Calculated properties

* Pd12O6BrCl11 [C2]: DFT (r2SCAN) mass density 5.08 g/cc, energy relative to the most stable decomposition products 27 meV/atom, cohesive energy 3.33 eV per atom
* Zn3Ni5 [Cmmm, #65]: DFT (r2SCAN) mass density 9.01 g/cc, energy relative to the most stable decomposition products 28 meV/atom, cohesive energy 3.62 eV per atom, DOS at E_F 0.66 per eV per atom
* TiZr3O8 [P21/c, #14]: r2SCAN+rVV10 mass density 5.48 g/cc, cohesive energy 7.47 eV per atom
* Ni6K5O12 [P1, #1]: r2SCAN+U mass density 3.50 g/cc, energy relative to the most stable decomposition products 52 meV/atom
* Al4RhMg [Pmma, #51]: DFT (r2SCAN) mass density 3.81 g/cc, energy relative to the most stable decomposition products 17 meV/atom, cohesive energy 4.05 eV per atom, DOS at E_F 0.24 per eV per atom
* Hf3NH4 [R-3m, #166]: DFT (PBEsol) mass density 12.49 g/cc, energy relative to the most stable decomposition products 1 meV/atom, DOS at E_F 0.30 per eV per atom
* copper germanate (CuGeO3) [P21/c, #14]: r2SCAN+U mass density 5.98 g/cc, energy relative to the most stable decomposition products 61 meV/atom [expt.: CuGeO3 (Pmma): density 5.11 g/cm³]
* Ta2Mg5CaO2N6 [Pm, #6]: DFT (r2SCAN) mass density 6.24 g/cc, energy relative to the most stable decomposition products 131 meV/atom, cohesive energy 5.44 eV per atom